r²SCAN predicts that the (201) face of La2Ni2In in #127 (Ni termination above La) has an outer atoms move out from slab middle (Ni) of -0.51 Å. r2SCAN+rVV10 predicts that a neutral strontium vacancy defect (Vac_Sr) in Sr3AlSb3 in #64 (8f (0, 0.19, 0.15), under strontium-rich growth conditions) has a unrelaxed formation energy of 4.58 eV and a change of net moment of 0.0 μB. r2SCAN with HSE06 band edges predicts that an oxygen self-interstitial (O_i) in yavapaiite-type BaSn(PO4)2 has a unpaired electrons (charge +1) of 1, a unpaired electrons (charge 0) of 0.00, a unpaired electrons (charge -1) of 1 and a unpaired electrons (charge -2) of 0.00. HSE06 on a learned potential's paths gives Vac_O migration in orthorhombic perovskite SrZrO3 in #62 (ion charge: -2, path: the easiest) a migration barrier of 0.55 eV.